DFT results

When MgSn2Pb2S5 (R3m) (P = 4 GPa) is calculated with r²SCAN, the near-Fermi-level density of states (DOS, window half-width ≈ 0.2 eV) is 0.023 states/eV per atom.
When AlLiSiGeO6 (P2) (biaxially strained by +1% in the (010) plane) is calculated with PBE0, the calculated E_g is 7.0 eV.
When ScCo2C (P6222) (at 2.5 GPa) is calculated with GGA-PBEsol, the near-Fermi-level density of states (DOS, window half-width ≈ 0.4 eV) is 0.857 states/eV per atom.
We ran r²SCAN on CuAg3S2 (I41/a) (biaxially strained by -1.6% in the (001) plane) and found that its relative change in the (001) interplanar spacing is 1.610 %.